First-principles data

We ran DFT-HSE06 on Zn2VO4 in P4122 and found that its electronic part of the relative permittivity (ε_el) is 4.70, its RI is 2.17, its n_max − n_min is 0.041, its reflectance in the transparent region below the gap is 0.136 and its high-frequency polarizability α_∞ is 9.74 Å³ per formula unit.
When Li3SrMnN3 in R-3 is calculated with r²SCAN and HSE06, the electronic part of the relative permittivity (ε_el) is 5.38, the phonon contribution to the static permittivity is 7.62, the RI is 2.32, the n_max − n_min is 0.185, the reflectance in the transparent region below the gap is 0.158 and the high-frequency polarizability α_∞ is 13.2 Å³ per formula unit.
When Cu2 Mg1 O8 V2 in P2₁/c is calculated with DFT-HSE06, the electronic part of the relative permittivity (ε_el) is 4.06, the RI is 2.01, the n_max − n_min is 0.086, the reflectance in the transparent region below the gap is 0.113 and the high-frequency polarizability α_∞ is 18.5 Å³ per formula unit.
When MgCdO2 in R-3m is calculated with DFT-HSE06, the electronic part of the relative permittivity (ε_el) is 3.98, the RI is 1.99, the n_max − n_min is 0.032, the reflectance in the transparent region below the gap is 0.110 and the high-frequency polarizability α_∞ is 5.32 Å³ per formula unit.
We ran r²SCAN+U and HSE06 on weberite-type Na₂NiGaF₇ and found that its electronic part of the relative permittivity (ε_el) is 2.02, its RI is 1.42, its n_max − n_min is 0.015, its reflectance in the transparent region below the gap is 0.030, its high-frequency polarizability α_∞ is 8.17 Å³ per formula unit and its highest infrared-active longitudinal optical mode frequency is 610 cm⁻¹.
We ran DFT-HSE06 on Ruddlesden-Popper SrSm₂Al₂O₇ and found that its electronic part of the relative permittivity (ε_el) is 3.80, its RI is 1.95, its n_max − n_min is 0.008, its reflectance in the transparent region below the gap is 0.104 and its high-frequency polarizability α_∞ is 15.8 Å³ per formula unit.
We ran r²SCAN and r²SCAN+rVV10 on Ag1 B1 Ba1 Se3 in C2/m (remark: has imaginary modes) and found that its electronic part of the relative permittivity (ε_el) is 6.23, its phonon contribution to the static permittivity is 7.70, its RI is 2.50, its n_max − n_min is 0.369, its reflectance in the transparent region below the gap is 0.183 and its high-frequency polarizability α_∞ is 23.1 Å³ per formula unit.
We ran DFT-HSE06 on perovskite lutetium chromite and found that its electronic part of the relative permittivity (ε_el) is 4.61, its RI is 2.15, its n_max − n_min is 0.040, its reflectance in the transparent region below the gap is 0.133 and its high-frequency polarizability α_∞ is 6.94 Å³ per formula unit.
We ran DFT-HSE06 on Lu1 Rb1 Se2 in R-3m and found that its electronic part of the relative permittivity (ε_el) is 4.90, its RI is 2.21, its n_max − n_min is 0.230, its reflectance in the transparent region below the gap is 0.143 and its high-frequency polarizability α_∞ is 15.6 Å³ per formula unit.
When Mg4P6ON12 in I-43m is calculated with DFT-r2SCAN, the electronic part of the relative permittivity (ε_el) is 3.64, the phonon contribution to the static permittivity is 3.85, the RI is 1.91, the n_max − n_min is 0.000, the reflectance in the transparent region below the gap is 0.097 and the high-frequency polarizability α_∞ is 29.6 Å³ per formula unit.
When Ag(NO3)2 in C2/c is calculated with DFT-HSE06, the electronic part of the relative permittivity (ε_el) is 4.60, the RI is 2.14, the n_max − n_min is 0.802, the reflectance in the transparent region below the gap is 0.132 and the high-frequency polarizability α_∞ is 15.9 Å³ per formula unit.
When CH5FO4PSc in P212121 is calculated with r²SCAN and r²SCAN+rVV10, the electronic part of the relative permittivity (ε_el) is 2.62, the phonon contribution to the static permittivity is 3.79, the RI is 1.62, the n_max − n_min is 0.014, the reflectance in the transparent region below the gap is 0.056 and the high-frequency polarizability α_∞ is 10.7 Å³ per formula unit.
When Mg1 S4 Zn3 in Pm is calculated with DFT-HSE06, the electronic part of the relative permittivity (ε_el) is 4.74, the RI is 2.18, the n_max − n_min is 0.018, the reflectance in the transparent region below the gap is 0.137 and the high-frequency polarizability α_∞ is 21.6 Å³ per formula unit.
When tin(II) phenylphosphonate in Cc is calculated with DFT-HSE06, the electronic part of the relative permittivity (ε_el) is 3.06, the RI is 1.75, the n_max − n_min is 0.124, the reflectance in the transparent region below the gap is 0.074 and the high-frequency polarizability α_∞ is 17.8 Å³ per formula unit.
We ran r²SCAN+U and HSE06 on F6 In1 Mn1 Sc1 in P312 and found that its electronic part of the relative permittivity (ε_el) is 2.42, its phonon contribution to the static permittivity is 11.1, its RI is 1.55, its n_max − n_min is 0.010, its reflectance in the transparent region below the gap is 0.047 and its high-frequency polarizability α_∞ is 12.0 Å³ per formula unit.
When Ba3 O2 S1 in P-3m1 is calculated with DFT-HSE06, the electronic part of the relative permittivity (ε_el) is 4.03, the RI is 2.01, the n_max − n_min is 0.001, the reflectance in the transparent region below the gap is 0.112 and the high-frequency polarizability α_∞ is 17.8 Å³ per formula unit.